{"compound": "a Ga dangling bond (backed by three N) near the interface of SiO2 on GaN(1-100)", "system": "0.7 Å into the GaN from interface 2", "method": "HSE06 hybrid DFT", "remark": "one site in one model; one charge is only metastable; this method failed its lab check on Si and SiC", "vertical charge transition level above the GaN VBM (charge -1 → 0) [eV]": 2.69, "reorganization energy in the final charge state, q = -1 → 0 [eV]": 1.10, "mass-weighted structural difference between the equilibrium geometries in charge states 0 and -1 [amu^½ Å]": 3.3}
{"compound": "cluster of 2 Au atoms on the clean Ti termination of TiN(111)", "system": "adsorption only, no surface reaction", "method": "r2SCAN+rVV10", "remark": "this method missed its lab check; the program warned about an electronic state; the slab's magnetism may be an artefact", "energy of the heaped or upright form less the flat-lying form [eV]": 2.63}
{"compound": "gas-phase reaction SnH3F → SnH3 + F", "method": "a collision-limit estimate on PBE0-D3(BJ)", "remark": "not checked against measurements", "log10(k∞,max/s⁻¹) at 200 °C": -35.6, "log10(k∞,max/s⁻¹) at 300 °C": -26.4, "log10(k∞,max/s⁻¹) at 400 °C": -20.0}
{"compound": "the gas-phase reaction Pt(MeCp)Me3 → Pt(MeCp)Me2 + Me", "method": "a collision-limit estimate on ωB97M-V//PBE0-D3(BJ)", "remark": "not checked against measurements", "log10(k∞,max/s⁻¹) at 200 °C": -4.8, "log10(k∞,max/s⁻¹) at 300 °C": -0.6, "log10(k∞,max/s⁻¹) at 400 °C": 2.3}
{"compound": "amorphous oxide with a metal composition of In:Ga:Zn = 3:2:1", "system": "In atom (bonded to 6 O; 3.01 Å from the defect) at interstitial H (charge -1; as a hydroxyl; nearest metals Ga at 2.3 Å, Zn at 2.5 Å, Ga at 2.6 Å, In at 2.8 Å and In at 2.8 Å)", "method": "LAK on r2SCAN geometries", "remark": "such values missed their lab check, which had only other elements; a learned potential made the glass; metals trap two of the electrons, and in HSE06 such forms are almost never as stable as charge +1; includes a lasting rearrangement of the glass; the sign means little, as η is near 1", "quadrupole coupling constant C_Q of ¹¹⁵In [MHz]": -322}
{"compound": "monoclinic GaAl7N8", "space_group": "Cm", "system": "beryllium substituting for gallium, alloy with ordered site occupancies", "method": "r2SCAN meta-GGA", "Bader charge of the Be atom in charge state -1 [e]": 1.73}
{"compound": "bare cubic TaN(100), distorted", "system": "surface Ta atom (bonded to 5 N, and to C of the adsorbate; 0.6 Å below the adsorbate-free surface's top heavy atom) beside intact adsorbed pyridine, coverage 0.65 per nm²", "method": "r2SCAN on r2SCAN+rVV10 geometries", "remark": "the thin slab distorts; the surface is metastable, as it has a lower form", "ground-state QTAIM charge of Ta [e]": 1.99, "Bader charge of Ta with the core hole (hole charge included) [e]": 1.46}
{"compound": "gas-phase dissociative electron attachment e⁻ + HfI(NMe2)3 → Hf(NMe2)3⁻ + I", "method": "ωB97M-V//ωB97X-D3(BJ)", "remark": "not checked against measurements", "thermochemical threshold at 0 K [eV]": 4.14}
{"compound": "the gas-phase dissociative ionization e⁻ + CF3CF=CHF → CHF=CF⁺ + CF3 + 2 e⁻", "system": "parent molecule: (Z)-1,2,3,3,3-pentafluoropropene", "method": "PBE0-D3(BJ)//ωB97X-D3(BJ)", "remark": "a ground state's spin is unsure", "thermochemical threshold at 0 K [eV]": 14.33}
{"compound": "tetragonal molybdenum disilicide", "space_group": "I4/mmm", "system": "C11b-type, [001] compression, transverse and shear stresses relaxed", "method": "r2SCAN meta-GGA", "σ_true (compression positive) at compressive strain ε = 12% [GPa]": 92.1, "σ_true (compression positive) at compressive strain ε = 14% [GPa]": 110.8, "σ_true (compression positive) at compressive strain ε = 16% [GPa]": 129.0}
{"compound": "methylated amorphous SiO2 (a model of SiOCH), with 2.8 Si-CH3 and 1.4 OH per nm²", "system": "reaction Mo(cht)(CO)3 → Mo(cht)(CO)2* + CO (Mo(cht)(CO)3 = tricarbonyl(cycloheptatriene)molybdenum), 1.45 nm² cell", "method": "rev-vdW-DF2//r2SCAN+rVV10", "remark": "not checked against measurements; one patch of a glass that a learned potential made; the slab may have a lower form", "reaction energy from the separated reactants to the adsorbed products [eV]": 0.94, "reaction energy to the fully separated products, referenced to the separated reactants [eV]": 1.08, "by-product desorption energy [eV]": 0.14}
{"compound": "interstitial H at the (211) twin boundary in θ-CuAl2", "system": "solute concentration at the boundary of 1 atom/0.74 nm²", "method": "r2SCAN meta-GGA", "remark": "not checked against measurements", "ΔW_sep per solute atom (Rice-Wang), solute at the most stable site of either fracture surface, negative for embrittlement [eV]": -0.53, "Δ(2γ_int), solute at its most stable site on either fracture surface [J m-2]": -0.12, "FS segregation energy of the solute from an interstitial site in bulk CuAl2, minimum-energy site on either fracture surface (negative = bound) [eV]": -0.66}
{"compound": "amorphous In-Ga-Zn oxide (In:Ga:Zn = 4:2:3)", "system": "O atom (neighbours Zn at 2.01 Å (which has 5 O), In at 2.11 Å (5 O), In at 2.12 Å (5 O), Ga at 2.15 Å (5 O); 2.77 Å from the defect) at an O vacancy (charge +2; the missing O was bonded to 2 In and 1 Ga; nearest metals In at 2.3 Å, In at 2.3 Å, Ga at 2.4 Å, Zn at 2.6 Å and Zn at 3.4 Å)", "method": "r2SCAN meta-GGA", "remark": "not checked against measurements; a learned potential made the glass; without the cell's charged background, about 0.2 eV higher per unit of positive charge; with the core hole its sign may differ", "initial-state contribution to the O 1s binding energy shift from the average over O atoms in the defect-free film [eV]": 0.43, "initial-state ΔBE(O 1s) vs. the same atom without the defect [eV]": 0.58}
{"compound": "gaseous Hf(NCO)", "system": "name: (isocyanato)hafnium", "method": "binary-encounter-Bethe (BEB) theory on Hartree-Fock orbitals with an ωB97M-V threshold", "remark": "not checked against measurements; its ionization threshold is unsure; Hartree-Fock's electronic state may differ from DFT's", "peak total electron-impact ionisation cross-section [Å²]": 9.57, "electron energy at the peak of the ionisation cross section [eV]": 66}
{"compound": "reaction Ti(N(CH3)2)3Cp(g) + Al(C2H5)3(g) → TiAl(s) + 7 C2H4(g) + 3 HCN(g) + 7/2 H2(g)", "method": "ωB97M-V with measured sublimation enthalpies and rev-vdW-DF2's formation energy of the solid", "remark": "this method missed its lab check", "Δ_rH(298 K) [eV]": 9.26}
{"compound": "amorphous oxide with a metal composition of In:Ga:Zn = 1:3:2", "system": "O atom (neighbours Ga at 1.81 Å (which has 4 O), Ga at 1.82 Å (4 O), Zn at 2.30 Å (5 O); 2.85 Å from the defect) at interstitial H (charge -1; as H on metal; nearest metals Zn at 1.7 Å, Zn at 2.1 Å, Ga at 2.5 Å, In at 3.2 Å and Zn at 3.4 Å)", "method": "LAK ΔSCF on r2SCAN geometries", "remark": "not checked against measurements; a learned potential made the glass; usually not the lowest form at this charge; without the cell's charged background, about 0.2 eV higher per unit of positive charge", "XPS chemical shift ΔE_b of the O 1s level relative to its mean in the defect-free film [eV]": -0.13}
{"compound": "OH⁻-mediated Sn–O bond scission in the SnO2 model cluster Sn(OH)2F-OSn(OH)3 in water", "system": "3 additional explicit water molecules, 1 M etchant, hydrolysis", "method": "r2SCAN-D4/SMD//B3LYP-D4", "remark": "this method missed its lab check; includes the metal's uptake of water; the metal may hold too few waters; forms with a further bridge, which can be much lower, were left out", "relative Gibbs energy of the pre-reactive complex (25 °C, separated reactants as zero) [kJ mol⁻¹]": -159.9, "free energy barrier to Sn–O bond breaking measured from the isolated reactants at 25 °C [kJ mol⁻¹]": -115.6, "Gibbs free energy of the product complex relative to the separated reactants at 25 °C [kJ mol⁻¹]": -141.6}
{"compound": "reaction CoCp(CO)* → Co(Cp)* + CO* on Co/Si-terminated CoSi(100)", "method": "r2SCAN+rVV10//rev-vdW-DF2", "remark": "the same calculation in rev-vdW-DF2 missed its lab check; the slab's lower magnetic state isn't used", "forward barrier E_a,fwd, referenced to the adsorbed reactant [eV]": 0.31}
{"compound": "F⁺ fragment ion production via e⁻ + TeF4 → TeF3 + F⁺ + 2e⁻ in the gas phase", "method": "CCSD(T)//ωB97X-D3(BJ)", "remark": "not checked against measurements", "thermochemical threshold at 0 K [eV]": 21.85}
{"compound": "clean tungsten (110) surface", "system": "reaction Ta(NMe2)5 → Ta(NMe2)4* + NMe2* (Ta(NMe2)5 = pentakis(dimethylamido)tantalum) at a full inhibitor layer of aniline (bound by aniline → C6H6N* + ½ H2; 2.0 per nm²), less one molecule per cell,, 1.48 nm² of surface per supercell", "method": "rev-vdW-DF2//r2SCAN+rVV10", "remark": "not checked against measurements; a lower path may exist", "apparent barrier (transition state vs. separated reactants) [eV]": -0.15, "activation barrier relative to the adsorbed state [eV]": 0.87, "inhibitor-induced shift in transition-state energy (inhibited minus uninhibited surface, each at its best site) [eV]": 1.88}
{"compound": "cubic indium arsenide", "space_group": "F-43m", "system": "erbium substituting for indium, 1 × 10²⁰ neutral defects per cubic centimeter", "method": "r2SCAN + T-matrix and Boltzmann transport", "remark": "this method missed its lab check; the host's gap nearly or wholly closes in this functional", "average phonon-defect scattering rate at 0.5 THz due to the mass difference only [ns⁻¹]": 0.015, "average phonon-defect scattering rate at 1 THz due to the mass difference only [ns⁻¹]": 0.58, "average phonon-defect scattering rate at 1.5 THz due to the mass difference only [ns⁻¹]": 11, "average phonon-defect scattering rate at 2 THz due to the mass difference only [ns⁻¹]": 5.4}
{"compound": "Co(0001) with an adatom", "system": "reaction CoCl2(TMEDA)* → CoCl2(TMEDA)(g) (TMEDA = tetramethylethylenediamine) at the added Co atom (originally bonded to 3 Co), periodic surface cell, 1.31 nm² in area", "method": "r2SCAN+rVV10", "remark": "not checked against measurements; a ligand lies nearer to the terrace than to the adatom; a state may be metastable", "E_des of the etch product [eV]": 3.51}
{"compound": "clean Ru(0001) surface after uptake of 5.3 H atoms/nm²", "system": "periodic surface cell, 0.76 nm² in area", "method": "r2SCAN+rVV10", "remark": "from a provisional projection", "ICOHP averaged over the bonds from added H in a face-centred cubic (fcc) hollow to its 3 Ru neighbours [eV]": -1.60, "H–Ru bond order ⟨ICOBI⟩ for added H with 3-fold Ru coordination in an fcc hollow": 0.23}
{"compound": "Si dangling bond back-bonded to two Si and one O near the interface of the HfO2/SiO2/Si(001) stack", "system": "0.6 Å into the Si from interface 1, the upper (001) face of Si against SiO2, total charge 0, reaction: Si-H → bare Si + H in a nearby bond", "method": "HSE06 + transition-state theory with a kT/h prefactor", "remark": "one path at one site in one model; the products have a lower arrangement; this method missed its lab check", "base-10 logarithm of the reverse rate constant (s⁻¹) including zero-point energy at 125 °C": 5.1, "base-10 logarithm of the reverse rate constant (s⁻¹) including zero-point energy at 400 °C": 8.5}